First-principles data

Within r2SCAN, Al2Ti5N3 (01-12) [R-3m, #166] is found to have an adsorption energy of whole NH3 in r2SCAN of -0.96 eV.